TPSS run on monoclinic Hf2SnS5Se (space group Cm, No. 8) finished: calculated smallest valence-to-conduction band gap at the same k-point = 1.133 eV
r²SCAN run on (110)-oriented monoclinic Au4Ag surface (space group C2/m, No. 12), 3.4 Å film finished: average nearest-neighbour interatomic distance = 2.703 Å, film thickness (nucleus to nucleus) = 2.580 Å, shortest interatomic distance = 2.694 Å
HISS run on (110)-oriented cubic iron monosilicide surface (space group Pm-3m, No. 221), 9.7 Å film finished: work function Φ = 4.81 eV
SevenNet-l3i5 (machine-learned potential) run on rhombohedral Zr2IrCo (space group R-3m, No. 166), neutral vacancy on the Ir sublattice (V_Ir), 32-atom cell, from the pure elements finished: energy of formation = 2.36 eV
r²SCAN run on monoclinic BaSrBi4O12 (space group C2/m, No. 12) (remark: doubtful) finished: direction-averaged hole mass mh (harmonic mean) = 4.218 m_e
r²SCAN run on tetragonal V2Au3 (space group P4/nmm, No. 129) (remark: doubtful; without LO-TO splitting) finished: highest Γ-point phonon frequency = 327 1/cm
PET-OMat-S (machine-learned potential) run on orthorhombic Hf3Sc3Rh4In6 (space group Amm2, No. 38) finished: transverse wave speed cT in a polycrystalline solid = 2.256 km/s, θD from elastic constants = 276.4 K
r2SCAN+D4 run on (11-20)-oriented rhombohedral CsO3Br surface (space group R3m, No. 160), 9.7 Å film finished: surface formation energy = 0.27 J m⁻²